Simulation summary

* ZrW$_{2}$S$_{5}$Te [P3m1]: r²SCAN+D3(BJ) electronic DOS in a window of about ±0.2 eV centered on the Fermi energy 0.226 states/eV per atom, G$_{VRH}$ 29.94 GPa, polycrystalline Young's modulus (Hill) 75.27 GPa, elastic stiffness c11 180.7 GPa, elastic stiffness c12 62.05 GPa, elastic stiffness c13 10.92 GPa
* Y8Pd [P-62m], -2.4% biaxial strain in the (0001) plane: r²SCAN electronic DOS in a window of about ±0.2 eV centered on the Fermi energy 1.165 states/eV per atom, strain energy per atom 8.255 meV per atom, direction-averaged in-plane stress σ$_{ip}$ (positive for tension) -2.047 GPa
* intermetallic Ta$_{2}$W$_{2}$Ru [I4/mmm]: r²SCAN electronic DOS in a window of about ±0.2 eV centered on the Fermi energy 0.679 states/eV per atom, G$_{VRH}$ 107.3 GPa, polycrystalline Young's modulus (Hill) 285.1 GPa, elastic stiffness c11 404.1 GPa, elastic stiffness c12 246.6 GPa, elastic stiffness c13 190.2 GPa
* intermetallic Nb$_{2}$Co$_{3}$Al$_{3}$ [P4mm]: GAM electronic DOS in a window of about ±0.2 eV centered on the Fermi energy 0.765 states/eV per atom